[PBEsol] Hg5S2Se2Te (space group Imm2, #44): ρ = 7.873 g/cc, average distance from each atom to its closest neighbor = 2.606 Å, lattice parameter a = 4.320 Å, lattice parameter b = 21.64 Å, lattice parameter c = 6.104 Å, average distance from the Hg site to its 4 nearest neighbors = 2.651 Å
[PBEsol] Ge2ZrTiO6 (space group Pmm2, #25): ρ = 4.833 g/cc, average distance from each atom to its closest neighbor = 1.948 Å, lattice parameter a = 3.862 Å, lattice parameter b = 7.657 Å, lattice parameter c = 4.420 Å, average distance from the Ge site to its 8 nearest neighbors = 2.545 Å
[PBEsol] cubic perovskite BaBiO3: ρ = 7.882 g/cc, average distance from each atom to its closest neighbor = 2.362 Å, lattice parameter a = 4.363 Å, shortest Bi–X distance (X any atom) = 2.182 Å; vs observed: BaBiO3 (orthorhombic): density = 7.88 g/cm³
[PBEsol] CoCu (space group Imma, #74): ρ = 9.353 g/cc, average distance from each atom to its closest neighbor = 2.478 Å, lattice parameter a = 4.992 Å, lattice parameter b = 6.930 Å, lattice parameter c = 5.028 Å